Si–N bond-breaking reaction of Si(NH2)(OH)2-NH2 (a cluster representing silicon nitride) with HF and H3PO4 in water, 3 more waters included explicitly, 1 mol dm⁻³ etchant with its components already associated, proceeds associatively by LC-ωPBE-D3(BJ)/SMD//B3LYP-D4 (remark: this method missed its lab check; ωB97M-V's Si-N barriers are far below those from measured etch rates) => Gibbs energy barrier at 25 °C (largest rise from the reactants or any minimum reached first) 71.8 kJ/mol, log10 of the Eyring rate per bond in s⁻¹ (25 °C, 1 mol/L of preassociated etchant) 0.2
AlHCl* → AlCl* + H* step on a θ-CuAl2(101) slab with mixed Al/Cu termination by harmonic transition-state theory on optB88-vdW//rev-vdW-DF2 (remark: the same calculation in rev-vdW-DF2 missed its lab check on barriers) => log10 of the forward rate constant in s⁻¹ (200 °C) 9.3, log10 of the forward rate constant in s⁻¹ (300 °C) 10.0, log10 of the forward rate constant in s⁻¹ (400 °C) 10.5, log10 of the backward rate constant in s⁻¹ (300 °C, per site at unit coverages) 9.1
fragmentation of adsorbed SiH2I2 into adsorbed SiHI2 and one hydrogen adatom on the Si-terminated (111) face of C54 TiSi2 precovered with bromine at an areal density of 8.8 atoms/nm², cell cross-section 1.36 nm^2 by rev-vdW-DF2 (remark: this method missed its lab check on clean surfaces' barriers; the layer has a lower arrangement that the search missed; the barrier may be too high, as the path starts above the reactants' lowest state; the surface itself rearranges; counts from the reactant's rearranged layer; the top may be too high, as its layer is in a higher form than the reactant's; the search may have missed a lower arrangement of the layer; may include a further rebuilding of the surface; the layer is metastable) => energy of the transition state relative to the gas-phase reactant 1.63 eV
amorphous In-Ga-Zn oxide (In:Ga:Zn = 10:1:1), O atom (bonded to 3 In; 2.11 Å from the defect) at an O vacancy (charge +2; the missing O was bonded to 2 In and 1 Zn; nearest metals Zn at 1.7 Å, In at 2.5 Å, In at 2.6 Å, In at 3.4 Å and In at 3.5 Å) by r2SCAN (remark: such values missed their lab check; a learned potential made the glass) => quadrupole coupling C_Q of ¹⁷O -3.25 MHz, field-gradient asymmetry η 0.79
gaseous Ag(MeCp), name: (methylcyclopentadienyl)silver by G0W0@ωB97X-D3(BJ)//ωB97X-D3(BJ) (remark: not checked against measurements) => binding energy of occupied level 13 (counted from the highest, with levels of like energy grouped) 15.8 eV, binding energy of occupied level 14 (counted from the highest, with levels of like energy grouped) 16.6 eV, binding energy of occupied level 15 (counted from the highest, with levels of like energy grouped) 17.2 eV, binding energy of occupied level 16 (counted from the highest, with levels of like energy grouped) 20.4 eV, binding energy of occupied level 17 (counted from the highest, with levels of like energy grouped) 21.3 eV, binding energy of occupied level 18 (counted from the highest, with levels of like energy grouped) 22.9 eV
reactant complex of the gas-phase protolysis Pt(MeCp)(CH3)2F + HF → Pt(MeCp)(CH3)F2 + CH4, multiplicity = 1 by r2SCAN-D4//ωB97X-D3(BJ) (remark: not checked against measurements) => enthalpy at 298 K relative to the separated reactants -70.6 kJ/mol
gas-phase formation of Ta(CH3)2BrCl2 and CH4 from Ta(CH3)3Cl2 and HBr by protonolysis by transition-state theory with Eckart tunneling on PW6B95-D3(BJ)//ωB97X-D3(BJ) (remark: the same calculation in ωB97M-V missed its lab check on rates) => log10 of the rate constant in cm³ molecule⁻¹ s⁻¹ (100 °C, high-pressure limit) -17.7, log10 of the rate constant in cm³ molecule⁻¹ s⁻¹ (200 °C, high-pressure limit) -16.8, log10 of the rate constant in cm³ molecule⁻¹ s⁻¹ (300 °C, high-pressure limit) -16.2, log10 of the rate constant in cm³ molecule⁻¹ s⁻¹ (400 °C, high-pressure limit) -15.7
a layer of atomic F on the Si-terminated ZrSi2(021) surface, axes c < a < b, 4.9 F atoms/nm² by r2SCAN+rVV10 on rescaled rev-vdW-DF2 geometries (remark: the same calculation in rev-vdW-DF2 missed its lab check on pure metals) => mean adsorption energy per F atom (F taken from gaseous HF minus ½ H2, negative if exothermic) -1.42 eV
(0001) surface of β-Si3N4 with NH2 and NH coverages of 6.0 and 6.0 nm⁻², N atom (in C8H20N3W; bonded to 2 H and W) of the adsorbed product of the step N-W(NtBu)2(NMe2)* + NH3 → N-W(NtBu)2(NH2)* + HNMe2 (earlier: W(NtBu)2(NMe2)2 binds at N-H and loses NMe2 as HNMe2), 0.67 nm⁻² coverage by r2SCAN ΔSCF on r2SCAN+rVV10 geometries (remark: not checked against measurements; the product may have lower forms) => core-level N 1s binding-energy shift (relative to N bonded to 3 H in gaseous NH3) -2.94 eV, initial-state part of the N 1s shift (relative to N bonded to 3 H in gaseous NH3) -0.12 eV, final-state (screening) part of the N 1s shift (relative to N bonded to 3 H in gaseous NH3) -2.82 eV
otherwise H-saturated Si(110) surface, band of the symmetric stretch of H bonded to B and Ge (one mode per cell) at the reacting site after the step B2H6(g) → BH3* + BH3(g) (at two bonded surface atoms (bare Ge and bare Ge)), supercell cross-section 1.3 nm² by PBEsol (remark: not checked against measurements; the product may have lower forms; rough, from few k-points) => infrared intensity (per cell, summed over both in-plane directions) 310 km/mol
gaseous C2F5CH=CH2, name: 3,3,4,4,4-pentafluoro-1-butene by G0W0@ωB97X-D3(BJ)//ωB97X-D3(BJ) (remark: not checked against measurements) => binding energy of occupied level 12 (counted from the highest, with levels of like energy grouped) 20.3 eV, binding energy of occupied level 13 (counted from the highest, with levels of like energy grouped) 20.9 eV, binding energy of occupied level 14 (counted from the highest, with levels of like energy grouped) 20.9 eV, binding energy of occupied level 15 (counted from the highest, with levels of like energy grouped) 21.2 eV, binding energy of occupied level 16 (counted from the highest, with levels of like energy grouped) 23.0 eV, binding energy of occupied level 17 (counted from the highest, with levels of like energy grouped) 25.1 eV
α-quartz germania (P3_121), B_Ge, net spin moment: 2 μB for charge +1, 1 μB for charge 0, metastable defect configuration for charge +1 by DD-r2SCAN (remark: the same atoms are lower as another defect; the carrier changes its orbital on the way; from an extrapolated curve; such barriers missed their lab check, and real ones can be far lower) => classical capture barrier from the configuration-coordinate curves (hole capture at charge 0) 0.00 eV
cubic scandium trialuminide (Al3Sc) (Pm-3m), L1_2 structure, equibiaxial tension in the (110) plane with equal in-plane strains, free along the normal by PBEsol => mean in-plane true stress (at 0.8% biaxial strain) 1.70 GPa, mean in-plane true stress (at 2% biaxial strain) 3.99 GPa, mean in-plane true stress (at 4% biaxial strain) 7.17 GPa, mean in-plane true stress (at 6% biaxial strain) 9.82 GPa, mean in-plane true stress (at 8% biaxial strain) 11.8 GPa, mean in-plane true stress (at 10% biaxial strain) 13.1 GPa
AlF3, recoiling Al atom, α-AlF3 structure, bonded to 6 F, 176-atom cell at 0 K, kicked about 3° off [10-10], 40° from pointing at a bonded neighbour, on a line that passes 1.1 Å from the F atom 1.4 Å ahead, one trajectory after a recoil of 81 eV by PBEsol on r2SCAN geometries (remark: not checked against measurements) => potential energy over the perfect crystal's (at the trajectory's highest frame) 47.64 eV
HF attack on a Hf(OH)3-OHf(OH)3 cluster representing HfO2 with Hf–O bond rupture in aqueous medium, 2 added explicit waters, c(etchant) = 1 mol/L, via initial addition of the new group to the metal by ωB97M-V/SMD//B3LYP-D4 (remark: this method missed its lab check; the metal has fewer neighbors than in many solids, so may react far more easily than its film; the metal may hold too few waters; ωB97M-V's barriers on metals are below measured ones; forms with a further bridge, which can be much lower, were left out) => Gibbs energy barrier at 25 °C (largest rise from the reactants or any minimum reached first) 53.6 kJ/mol, log10 of the Eyring rate per bond in s⁻¹ (25 °C, 1 mol/L of etchant) 3.4
hydroxylated α-Al2O3(0001), with 15.3 bridging OH per nm², gain peak (mostly the symmetric C-H stretch of CH3 bonded to Si) in the infrared difference spectrum (after less before, reacting groups only, field normal to the surface, 20 cm-1 line width) of the step O-H* + O-SiMe2(NMe2)* → (O)2SiMe2* + HNMe2 (earlier: SiMe2(NMe2)2 binds at O-H and loses NMe2 as HNMe2), 1.4 nm² cell by r2SCAN+rVV10 (remark: not checked against measurements; the product may have lower forms) => infrared intensity gained (per cell, as that of one line of the same height) 11 km/mol
amorphous SiO2 containing one OH for every six silicon atoms (simulated as Si36O75H6), reaction Si-O + CH3OH → Si-OCH3 + H-O of one molecule with one Si-O bond, typical-bond average, N = 3 by r2SCAN+rVV10 (remark: this method missed its lab check on reaction energies; the glass is a bond-switching model; at some sites it includes a lasting rearrangement of the glass) => reaction energy (from the free gas and the empty glass, negative if favourable) 0.61 eV
tetragonal ordered Mg0.5Zn0.5Se (P-4m2), Te_Se, alloy with an ordered atomic arrangement by HSE06 (remark: a charge may not be stable) => highest stable charge 2 e, lowest stable charge 0.00 e
C diffusion along the coincidence interface of Cu(111) with Ru(0001), matched at 13:12 surface cells, rotated by 16.1°, Ru strained by -2.7% and -2.7% by r2SCAN (remark: this method missed its lab check; an idealized interface; metastable, as the host can rebuild around the defect) => energy of the substitutional C above the most stable state of C there 0.94 eV
the reaction HCOOH* → HCO* + OH* on Mo(321) precovered with 3.6 N(CH3)2 per nm², 1.11 nm² cell by rev-vdW-DF2 (remark: not checked against measurements) => reaction energy (each species adsorbed separately) -1.67 eV
fluorinated monoclinic HfO2(001), with 7.6 bridging F per nm², F atom (bonded to C, and to Hf of the surface) of intact adsorbed hexafluoroacetylacetone (enol), coverage 0.95 per nm² by r2SCAN ΔSCF on r2SCAN+rVV10 geometries (remark: not checked against measurements; one of several forms of this termination; the surface is metastable, as it has a lower form; at best metastable, as a reacted form is lower) => core-level F 1s binding-energy shift (relative to F bonded to C in gaseous Hhfac, a mean over 3 such atoms) -0.49 eV, initial-state part of the F 1s shift (relative to F bonded to C in gaseous Hhfac, a mean over 3 such atoms) 1.09 eV, final-state (screening) part of the F 1s shift (relative to F bonded to C in gaseous Hhfac, a mean over 3 such atoms) -1.58 eV
interstitial F near the a-Al2O3/a-InGaZn4O7 interface, 0.3 Å inward from interface 1 in amorphous Al2O3, bonded to 2 Al at q = +3 and to 1 Al + 1 Zn at q = -1 by HSE06 (remark: one site in one model; the defect moves or rebonds away from this site; its depth differs with its charge) => net spin moment (charge state +3) 0.00 μB, length of the F atom's shortest bond, to Al (charge state +3) 1.783 Å, intrinsic atomic orbital (IAO) charge of the F atom (charge state +3) -0.51 e
amorphous SiO2 with 1.4 × 10¹⁴ free OH groups/cm², etch step (*O)3SiF + HF(g) → (*O)2SiF2 + *OH (HF breaking the Si-O back bond, with a neighbouring group of the surface as the proton's relay), Si center, neighbors before reaction F (1.58 Å), O (1.63 Å), O (1.63 Å) and O (1.65 Å), scission of the 1.63 Å bond, 1.45 nm² cell by r2SCAN+rVV10 (remark: one patch of a glass that a learned potential made; one site of one small amorphous model; other bonds change too; the surface is metastable, as it has a lower form) => zero-point correction to the activation barrier (from the adsorbed state) -0.07 eV, zero-point correction to the transition-state energy (relative to the separated reactants) 0.03 eV, zero-point correction to the reaction energy (from the separated reactants to the product) 0.08 eV
gaseous NHCl2, name: dichloroamine by binary-encounter-Bethe (BEB) theory on G0W0 levels//ωB97X-D3(BJ) (remark: not checked against measurements) => total electron-impact ionization cross section at 12 eV 0.162 Å², total electron-impact ionization cross section at 15 eV 1.18 Å², total electron-impact ionization cross section at 20 eV 3.22 Å², total electron-impact ionization cross section at 30 eV 6.10 Å², total electron-impact ionization cross section at 50 eV 8.52 Å², total electron-impact ionization cross section at 70 eV 9.00 Å²
B/P co-doped amorphous silica (3 B and 2 P per 14 Si, Si28B6P4O75 supercell), reaction Si-O + CH3OH → Si-OCH3 + H-O of one molecule with one Si-O bond, at one 1.66 Å bond selected for a low transition-state energy, attacked Si coordinated by 4 O, leaving O by 1 P and 1 Si, Si–O–P angle 123° by r2SCAN+rVV10 (remark: not checked against measurements; the glass is a bond-switching model; other bonds change too; includes a lasting rearrangement of the glass) => energy of the molecule beside the bond before it reacts (relative to the free gas and the empty glass) -0.63 eV
a shorted capacitor of polar (Pca21) Hf0.5Zr0.5O2 (001) between N-ended HfN(111) electrodes, 8 cation planes thick, ordered alloy, rock-salt HfN strained to fit the film, abrupt single-domain model, polarization counted from cubic fluorite, at the interface that the polarization points toward by r2SCAN+rVV10 (remark: not checked against measurements; the electrode is strained by up to 5.3%; an electrode reconstructed; the film reconstructed here) => areal density of contacts from the film's Zr to the electrode's Hf 6.3 per nm², shortest length of contacts from the film's Zr to the electrode's Hf 3.28 Å, mean length of contacts from the film's Zr to the electrode's Hf 3.56 Å
an extra F atom in amorphous Ru72B28, mean over cells, without zero-point energy by PBEsol on rescaled r2SCAN geometries (remark: not checked against measurements; for H in metallic glasses such barriers are mostly above the measured ones; a learned potential made the glass) => activation energy of permeation (per atom, from F2 gas) 1.64 eV
NH3-aided aqueous reaction of water with the WO3 model cluster WO2(OH)-OWO2OH that breaks the W–O bond, microsolvated by 3 additional H2O, c(etchant) = 1 mol/L, bond hydrolysis by r2SCAN-D4/SMD//B3LYP-D4 (remark: this method missed its lab check; the vibrations don't confirm a saddle; includes the metal's uptake of water; the metal may hold too few waters; forms with a further bridge, which can be much lower, were left out) => Gibbs energy of the transition state relative to the separated reactants (W-O breaks, 25 °C) -51.7 kJ/mol
the reaction Ru(acac)3* → Ru(CH3C(O)CC(CH3)O)(acac)2* + H* on Al-terminated RuAl(100) precovered with 2.5 CH3 per nm², 1.61 nm² cell, acac: acetylacetonate by harmonic transition-state theory on rev-vdW-DF2 (remark: this method missed its lab check on clean surfaces' barriers; any barrier to entering the layer is left out; may be too fast, as any rise to the separated fragments isn't counted) => log10 of the reaction probability per collision from the gas (300 °C, if the layer doesn't block it) 0.0
amorphous gallium zinc oxide with an atomic Ga:Zn ratio of 1:1, O atom (bonded to 2 Ga and 1 Zn; 2.53 Å from the defect) at interstitial H (charge +1; as a hydroxyl; nearest metals Zn at 2.3 Å, Ga at 2.3 Å, Zn at 2.4 Å, Ga at 2.6 Å and Ga at 2.6 Å) by r2SCAN (remark: not checked against measurements; a learned potential made the glass; without the cell's charged background, about 0.2 eV higher per unit of positive charge; with the core hole its sign may differ) => initial-state O 1s binding-energy shift (relative to its element's mean in the defect-free film) -0.22 eV, initial-state O 1s binding-energy shift (relative to the same atom without the defect) -0.09 eV
MgZnO2 (Pmc21) with 12.5% of the Zn sites occupied by Ga (2.6×10²¹ cm⁻³), ordered alloy phase, periodic dopants in the neutral charge state, undoped r2SCAN lattice vectors, spin-orbit effects omitted by r2SCAN (remark: not checked against measurements) => Fermi level above the conduction band edge (undoped host with as many electrons in jellium) 1.576 eV
cubic ordered In0.25Al0.75P (P-43m), Ir_Al, alloy with an ordered atomic arrangement by r2SCAN with HSE06 band edges (remark: spin-orbit coupling matters here, and is left out; less sure for a partly filled d or f shell; the host's gap may be too narrow) => transition level above valence band (+2/+1) 0.38 eV, transition level below conduction band (+2/+1) 2.02 eV, transition level above valence band (+1/0) 0.95 eV, transition level below conduction band (+1/0) 1.45 eV, transition level above valence band (0/-1) 1.67 eV, transition level below conduction band (0/-1) 0.73 eV